DFT results

* Si (space group Fd-3m), (111) cleavage through a layer of substitutional N on Si sites, N areal density 1.95 nm⁻², i.e. 1 per 4 in-plane primitive cells, uncharged cell, interlayer spacing 2.36 Å at the cut: HSE06 on r²SCAN geometries (remark: not checked against measurements; may depend on the slab's thickness; less certain, as the guest may lift the face's reconstruction) change in the relaxed work of separation per N atom (its segregation energy from the crystal to the new surface, negative if it embrittles) -1.64 eV, relative change in the relaxed work of separation (from the pure crystal's) -16.8 %, relaxed work of separation (both faces together) 2.55 J/m²